Simulation summary

Formula, Case, Method, Remark, Energy change of the overall reaction per etched atom [eV]
fluorinated α-Al2O3(0001) with 15.3 F/nm², "reaction Al* + 3 F* + 3 HCOOH(g) → Al vacancy + Al(HCOO)3(g) + 3 HF(g) at a top Al atom (originally bonded to 3 O and 3 F), simulation cell with a 1.37 nm² cross-section parallel to the surface", rev-vdW-DF2//r2SCAN+rVV10, r2SCAN+rVV10 missed its lab check on which materials etch, 4.02